First-principles data

| crystal | system | method | remark | thermochemical threshold energy at 0 K [eV] |
|---|---|---|---|---|
| the gas-phase ion-pair formation e⁻ + BF3(SMe2) → BF2(SMe2)⁺ + F⁻ + e⁻ | - | PBE0-D3(BJ)//ωB97X-D3(BJ) | not checked against measurements | 9.06 |
| dissociative electron capture by gaseous SiF₂Cl₂ to give SiFCl₂⁻ and atomic fluorine | - | B2GP-PLYP-D3(BJ)//ωB97X-D3(BJ) | not checked against measurements | 3.97 |
| gas-phase dissociative ionization e⁻ + SiCl3(dmp) → SiCl3 + dmp⁺ (rearranged) + 2 e⁻ | dmp: 3-dimethylaminopropyl | B2GP-PLYP-D3(BJ)//ωB97X-D3(BJ) | not checked against measurements | 8.82 |
| gas-phase electron-impact dissociative ionization e + SOBr → SBr⁺ + O + 2e | - | ωB97M-V//ωB97X-D3(BJ) | not checked against measurements | 14.02 |
| reaction Co(CO)₂(NO)(PH₃)(g) + e⁻ → Co(CO)₂(PH₃)(g) + NO⁺(g) + 2e⁻ | - | r2SCAN-D4//ωB97X-D3(BJ) | not checked against measurements | 12.33 |
| gas-phase ion-pair formation e⁻ + SiCl2(NEt2) → SiCl(NEt2)⁺ + Cl⁻ + e⁻ | - | r2SCAN-D4//ωB97X-D3(BJ) | not checked against measurements | 7.43 |
| F atom elimination upon electron attachment to isolated CF₃CH₂I yielding CH₂ICF₂⁻ as fragments held weakly together | parent molecule: 1,1,1-trifluoro-2-iodoethane | B2GP-PLYP-D3(BJ)//ωB97X-D3(BJ) | not checked against measurements | 1.64 |
| the gas-phase dissociative electron attachment e⁻ + GeMeCl → GeMe + Cl⁻ | - | CCSD(T)//ωB97X-D3(BJ) | not checked against measurements | 0.60 |
| gas-phase dissociative electron attachment e⁻ + SiEt(OMe)3 → SiEt(OMe)2 + OCH3⁻ | - | ωB97M-V//ωB97X-D3(BJ) | not checked against measurements | 3.80 |
| the gas-phase dissociative electron attachment e⁻ + CH3CCl3 → CCl3CH2⁻ (as loosely held pieces) + H | parent molecule: 1,1,1-trichloroethane | B2GP-PLYP-D3(BJ)//ωB97X-D3(BJ) | not checked against measurements | 0.85 |
| gas-phase electron-impact dissociative ionization CH₂FI + e⁻ → I⁺ + CH₂F + 2e⁻ | - | CCSD(T)//ωB97X-D3(BJ) | - | 12.48 |
| gas-phase dissociative ionization e⁻ + SiMe3I → SiMe3⁺ + I + 2 e⁻ | - | ωB97M-V//ωB97X-D3(BJ) | not checked against measurements | 9.59 |
| dissociative electron capture by gaseous Ge(O)H to give GeH⁻ and atomic oxygen | - | CCSD(T)//ωB97X-D3(BJ) | not checked against measurements | 3.41 |
| gas-phase dissociative electron attachment e⁻ + C5Me5 → C9H12 (SMILES CC1=C(C)C(C)=C(C)[C]1) + CH3⁻ | parent molecule: pentamethylcyclopentadienyl radical | B2GP-PLYP-D3(BJ)//ωB97X-D3(BJ) | not checked against measurements | 4.49 |
| gas-phase dissociative ionization e⁻ + ZnMe → Zn + CH3⁺ + 2 e⁻ | - | B2GP-PLYP-D3(BJ)//ωB97X-D3(BJ) | not checked against measurements | 10.39 |
| gas-phase ion-pair formation e⁻ + AlMe2(OEt) → AlMe2⁺ + OEt⁻ + e⁻ | - | CCSD(T)//ωB97X-D3(BJ) | not checked against measurements | 9.60 |